Task: estimate the r2SCAN ΔSCF on r2SCAN+rVV10 geometries result for a surface Al atom (bonded to 3 O, and to N of the adsorbate; 0.6 Å above the adsorbate-free surface's top heavy atom) beside the adsorbed product of the step NH3 → NH2* + H* (NH3 dissociates at a bond to H) on clean α-Al$_2$O$_3$(0001) slab (surface coverage 0.73 nm⁻²) (remark: the product may have lower forms).
Answer: core-level Al 2p3/2 binding-energy shift (relative to the substrate's own line) -0.61 eV, initial-state part of the Al 2p3/2 shift (relative to the substrate's own line) -1.11 eV and final-state (screening) part of the Al 2p3/2 shift (relative to the substrate's own line) 0.50 eV